DFT results

r²SCAN predicts that AuGa2 (space group Fm-3m) has an average phonon frequency of the Au atoms of 89 cm⁻¹ and an average phonon frequency of the Ga atoms of 133 cm⁻¹.
r2SCAN + SOC predicts that free carriers (electrons) in alpha-tin(II) pyrophosphate has a maximum PF/τ at 300 K with a Seebeck coefficient of at least 100 μV/K in magnitude of 8.4 ×10¹⁰ W/(m K² s).
r2SCAN+rVV10 gives CdI2-type hafnium disulfide (calculated at 300 K) a κ_L of 14 W/m·K, a lattice thermal conductivity κ_l in the absence of isotopic disorder of 14 W/m·K, a κ_ph with boundary scattering for 100 nm grains of 6.6 W/m·K, a lattice thermal diffusivity of 8.2 mm²/s, a C_V per unit volume of 1.67 MJ/(m³ K) and a heat-capacity-weighted anharmonic linewidth-to-frequency ratio in percent of 2.8.
HSE06 predicts that the W 4f7/2 level in tricalcium tungstate (Ca3WO6) (space group P21/c, monoclinic) has a binding energy with respect to the top of the valence band of 32.48 eV.
r²SCAN gives CaHgSn (space group P63mc, hexagonal) a ħω_p of 1.6 eV, a Fermi velocity v_F (rms) of 0.44 ×10⁶ m/s, an electron–phonon coupling-weighted log-average phonon energy ħω_log of 8.9 meV, a ħω̄_2 of 12 meV, a λ⟨ω²⟩ of 28 meV² and an energy below which phonons contribute 50% of the EPC constant λ of 8.6 meV.
r2SCAN+U gives Sr3CaMnO6 (space group R-3c) an average phonon frequency of the Sr atoms of 147 cm⁻¹, an average phonon frequency of the Ca atoms of 266 cm⁻¹, an average phonon frequency of the Mn atoms of 329 cm⁻¹ and an average phonon frequency of the O atoms of 386 cm⁻¹.
r²SCAN gives La3Ni2B2N3 (space group I4/mmm, tetragonal) a formation energy from the elements of -1.15 eV/atom.
r²SCAN predicts that Sr2BiIn3O8 (space group R3m) has a u_rms,∥c(O, 298 K) of 0.103 Å and an rms displacement of O perpendicular to c at 298 K of 0.092 Å.
r²SCAN predicts that SrBe(OH)4 (space group I41/acd, tetragonal) (remark: has imaginary modes) has a high-frequency edge of the phonon DOS of 3838 cm⁻¹.
r²SCAN predicts that 1111-type CaFeAsF has a mean atomic volume of 16.4 Å³ per atom.
r²SCAN predicts that tetragonal palladium(II) oxide (space group P42/mmc, tetragonal) (calculated at 300 K) has an a-axis phonon thermal conductivity κ_ph of 84 W/m·K, a LTC along the b-axis of 84 W/m·K and a c-axis lattice thermal conductivity of 81 W/m·K.
HSE06 + SOC predicts that tantalum trisulfide (TaS3) (space group P21/m, monoclinic) has an intrinsic S(300 K) along the σ_max axis of -387 μV K⁻¹, an intrinsic S(600 K) along the σ_max axis of -240 μV K⁻¹, an intrinsic S(900 K) along the σ_max axis of -193 μV K⁻¹, an intrinsic Seebeck coefficient along the second most conductive axis at 300 K of 410 μV K⁻¹, an intrinsic Seebeck coefficient along the second most conductive axis at 600 K of 209 μV K⁻¹ and an intrinsic Seebeck coefficient along the second most conductive axis at 900 K of 145 μV K⁻¹.
r²SCAN predicts that Cu3AsSe2S2 (space group C2, monoclinic) (remark: without LO-TO splitting) has a highest optical phonon frequency at Γ of 301 cm⁻¹.
r²SCAN gives ZnGa2S4 (space group P-42m) a largest longitudinal piezoelectric stress constant of 0.15 C/m2, a largest longitudinal piezoelectric modulus d of 1.6 pC/N, a largest piezoelectric shear constant d of 3.0 pC/N, a magnitude of the hydrostatic piezoelectric coefficient d_h of 0.0 pC/N, a largest longitudinal open-circuit electric field per unit uniaxial stress of 20.1 mV m/N and a square of the maximum thickness-mode electromechanical coupling factor of 0.2 %.
r2SCAN+rVV10 predicts that wurtzite InAs (space group P63mc) (at 600 K) has a median heat-carrier MFP of 150 nm, a median group speed of heat-conducting phonon modes of 2.1 km s⁻¹ and a median relaxation time of heat-carrying phonons of 68 ps.
HSE06 + SOC predicts that electrons in Ag(XeF2)2(PF6) (space group I4/mcm) has a maximum PF/τ at 300 K with a Seebeck coefficient of at least 100 μV/K in magnitude of 7.7 ×10¹⁰ W/(m K² s).